With r²SCAN+rVV10//rev-vdW-DF2, we obtain for the elementary step CCC* + * → C2* + C* on Ru(10-11) (remark: the same calculation in rev-vdW-DF2 missed its lab check) an E_a from the adsorbed reactant of 0.84 eV. Calculations on splitting of MoO2(CH3)Br* into co-products MoO2Br* and CH3* on the (111) face of molybdenum with rev-vdW-DF2 (remark: this method missed its lab check) yield an E_a from the adsorbed reactant of 0.04 eV. With rev-vdW-DF2, we obtain for the surface reaction CHNH2(a) → CHNH(a) + H(a) on the Si termination of hexagonal MoSi2(10-11) (remark: this method missed its lab check) an E_a from the adsorbed reactant of 0.96 eV. Calculations on the reaction Ir(CH2CHCH2)(CO)3* → Ir(CH2CCH2)(CO)3* + H* on Ir(111) with optB88-vdW//rev-vdW-DF2 (remark: the same calculation in rev-vdW-DF2 missed its lab check; a bond is so stretched that an adsorbate may be little more than its pieces; a ligand is bound by another atom than usual; the barrier may be far too high, as the path may not begin at the reactant's lowest pose; it probably has a faster way to split) yield an E_a from the adsorbed reactant of 0.51 eV. Calculations on CH2CH2CHC(a) → CHCH2CHC(a) + H(a) on the Rh(211) facet with r²SCAN+rVV10//rev-vdW-DF2 (remark: the same calculation in rev-vdW-DF2 missed its lab check; the slab's lower magnetic state isn't used) yield an E_a from the adsorbed reactant of 0.46 eV. Calculations on the TiSi2(131) surface step Si2H6(ad) → SiH3SiH2(ad) + H(ad) (Strukturbericht C54, Si/Ti-terminated, cell edges a < b < c) with RPBE//rev-vdW-DF2 yield an E_a from the adsorbed reactant of 0.00 eV and a transition-state energy referenced to the vapor-phase reactant of -0.67 eV. With rev-vdW-DF2, we obtain for the reaction SiBrN(CH3)2* → SiN(CH3)2* + Br* on Si-terminated TaSi2(10-12) (remark: this method missed its lab check) an E_a from the adsorbed reactant of 0.60 eV. With r²SCAN+rVV10//rev-vdW-DF2, we obtain for the reaction chd* → cyclo[CH2CHCHCHCHCH]* + H* on Mo/N-terminated β-Mo2N(001) (chd: 1,3-cyclohexadiene) (remark: the same calculation in rev-vdW-DF2 missed its lab check) an E_a from the adsorbed reactant of 0.60 eV and a transition-state energy referenced to the vapor-phase reactant of -2.42 eV.